DFT results

* an α-In2Se3-type monolayer of Al2S2Se (S-Al-Se-Al-S from the bottom), relaxed from a polar start, fourfold metal below and sixfold above: r2SCAN+rVV10 (remark: not checked against measurements; another form is lower than the polar one) valence-band maximum (VBM) at Γ vs. vacuum above the slab -6.958 eV, CBM energy at the M point referenced to the top-surface vacuum level -5.177 eV
* parallel CdI2-type ZnBr2 bilayer, AbC AbC stacking (sites lettered from the bottom, anions in capitals), sites lettered from the bottom, anions in capitals: rev-vdW-DF2 with spin-orbit coupling (remark: not checked against measurements) valence-band maximum (VBM) at Γ vs. vacuum above the slab -6.968 eV, wavefunction weight on layer 1 from the bottom at the valence band edge E_v 50 %, wavefunction weight on layer 2 from the bottom at the valence band edge E_v 50 %, conduction band edge at Γ with respect to the vacuum level above the slab -3.879 eV, layer 1 character of the conduction-band minimum (bottom layer = 1) 50 %, layer 2 character of the conduction-band minimum (bottom layer = 1) 50 %
* a bilayer of HfSSe (S-Hf-Se from the bottom) on SnS2 in AbC BaC stacking, sites lettered from the bottom, anions in capitals, strained to a common lattice: rev-vdW-DF2 (remark: not checked against measurements) valence-band maximum (VBM) vs. vacuum above the slab -5.927 eV, conduction band edge with respect to the vacuum level above the slab -5.462 eV
* bilayer GaSe-type In2SSe, AbbA CbbC stacking, top layer flipped relative to the bottom one so that Se faces Se, top layer Se-In-In-S from the bottom, sites lettered from the bottom, anions in capitals: HSE06 on r2SCAN+rVV10 geometries (remark: not checked against measurements) VBM energy at 0.22 of the way from Γ to K, with the vacuum level above the slab set to zero -6.474 eV, wavefunction weight on layer 1 from the bottom at the valence band edge E_v 50 %, wavefunction weight on layer 2 from the bottom at the valence band edge E_v 50 %, conduction band edge at Γ with respect to the vacuum level above the slab -4.453 eV, layer 1 character of the conduction-band minimum (bottom layer = 1) 50 %, layer 2 character of the conduction-band minimum (bottom layer = 1) 50 %
* bilayer of GaSe-type Ga2SSe (S-Ga-Ga-Se from the bottom) in AbbA CaaC stacking, sites lettered from the bottom, anions in capitals: optB86b-vdW (remark: not checked against measurements) valence-band maximum (VBM) vs. vacuum above the slab -5.601 eV, conduction band edge with respect to the vacuum level above the slab -3.939 eV
* a CuInP2S6-type monolayer of CuInP2Se6, at +2% biaxial strain, relaxed from a polar start, dipole pointing up: r2SCAN+rVV10 (remark: not checked against measurements) VBM at K relative to the vacuum level above -5.746 eV, conduction band edge at Γ with respect to the vacuum level above the slab -4.492 eV
* parallel CdI2-type ZnI2 bilayer, AbC AbC stacking (sites lettered from the bottom, anions in capitals), sites lettered from the bottom, anions in capitals: HSE06 on r2SCAN+rVV10 geometries (remark: not checked against measurements) valence band edge position E_V relative to E_vac above the slab (at 0.22 of the path from Γ to M) -6.657 eV, wavefunction weight on layer 1 from the bottom at the valence band edge E_v 50 %, wavefunction weight on layer 2 from the bottom at the valence band edge E_v 50 %, CBM energy at the M point referenced to the top-surface vacuum level -3.747 eV, layer 1 character of the conduction-band minimum (bottom layer = 1) 50 %, layer 2 character of the conduction-band minimum (bottom layer = 1) 50 %
* vdW heterobilayer (top layer MgCl2, bottom layer SnS2, 0° twist, AbC AbC stacking), sites lettered from the bottom, anions in capitals, strained to a common lattice: HSE06 on r2SCAN+rVV10 geometries (remark: not checked against measurements) valence band edge position E_V relative to E_vac above the slab (at 0.28 of the path from Γ to M) -7.301 eV, wavefunction weight on layer 1 from the bottom at the valence band edge E_v 100 %, wavefunction weight on layer 2 from the bottom at the valence band edge E_v 0.00 %, CBM energy at the M point referenced to the top-surface vacuum level -4.837 eV, layer 1 character of the conduction-band minimum (bottom layer = 1) 99 %, layer 2 character of the conduction-band minimum (bottom layer = 1) 1 %
* MoSSe/MoSSe bilayer (AbA BcB, bottom layer S-Mo-Se, top layer Se-Mo-S, both read upward), at -2% biaxial strain, sites lettered from the bottom, anions in capitals: optB86b-vdW (remark: not checked against measurements) valence-band maximum (VBM) vs. vacuum above the slab -6.118 eV, conduction band edge with respect to the vacuum level above the slab -4.767 eV
* α-In2Se3-type monolayer of AlGaSeTe2 with Te-Al-Se-Ga-Te stacking from the bottom, relaxed from a polar start, fourfold metal below and sixfold above: HSE06 on r2SCAN+rVV10 geometries (remark: not checked against measurements; the polar form is unstable; another form is lower than the polar one) valence-band maximum (VBM) at Γ vs. vacuum above the slab -5.881 eV, CBM energy at the M point referenced to the top-surface vacuum level -4.677 eV
* a bilayer of GaSe-type GaInS2 (S-Ga-In-S from the bottom) in AbbA BccB stacking, sites lettered from the bottom, anions in capitals: rev-vdW-DF2 (remark: not checked against measurements) valence-band maximum (VBM) vs. vacuum above the slab -6.542 eV, conduction band edge with respect to the vacuum level above the slab -5.213 eV
* single-layer SnTe with the SnS-type structure, at +2% strain along the zigzag axis with the other axis held, relaxed from a polar start: PBEsol with spin-orbit coupling (remark: not checked against measurements; it has no polar well) VBM energy at 0.80 of the way from Γ to Y, with the vacuum level above the slab set to zero -4.004 eV, conduction band minimum relative to the vacuum above (at 0.80 of the way from Γ to X) -3.654 eV
* SnSSe stacked AbC AcB on a ZrS2 layer, its Se side down and S side up (Se-Sn-S), sites lettered from the bottom, anions in capitals, strained to a common lattice: optB86b-vdW (remark: not checked against measurements) valence-band maximum (VBM) vs. vacuum above the slab -6.309 eV, conduction band edge with respect to the vacuum level above the slab -5.639 eV
* bilayer of GaSe-type Ga2SeTe (Te-Ga-Ga-Se from the bottom) on ZrSe2 in AbC BccB stacking, sites lettered from the bottom, anions in capitals, strained to a common lattice: LDA (remark: not checked against measurements; rough, as the gap is nearly or fully closed) valence-band maximum (VBM) vs. vacuum above the slab -5.177 eV, conduction band edge with respect to the vacuum level above the slab -5.303 eV
* stack of two identically oriented GeI2 monolayers arranged as AbC AbC, sites lettered from the bottom, anions in capitals: HSE06 on r2SCAN+rVV10 geometries (remark: not checked against measurements) VBM energy at 0.24 of the way from Γ to K, with the vacuum level above the slab set to zero -6.242 eV, wavefunction weight on layer 1 from the bottom at the valence band edge E_v 50 %, wavefunction weight on layer 2 from the bottom at the valence band edge E_v 50 %, conduction band edge at Γ with respect to the vacuum level above the slab -3.544 eV, layer 1 character of the conduction-band minimum (bottom layer = 1) 50 %, layer 2 character of the conduction-band minimum (bottom layer = 1) 50 %
* monolayer ZrSe2 on a polar monolayer of α-In2Se3-type Al2Se3, 1×1 on 1×1 cells, the polar layer strained to fit, the polar layer's dipole away from ZrSe2, which lies on its sixfold side: HSE06 on r2SCAN+rVV10 geometries (remark: not checked against measurements) valence-band maximum (VBM) at Γ vs. vacuum above the slab -6.204 eV, wavefunction weight on layer 1 from the bottom at the valence band edge E_v 0.00 %, wavefunction weight on layer 2 from the bottom at the valence band edge E_v 100 %, CBM energy at the M point referenced to the top-surface vacuum level -5.028 eV, layer 1 character of the conduction-band minimum (bottom layer = 1) 5 %, layer 2 character of the conduction-band minimum (bottom layer = 1) 95 %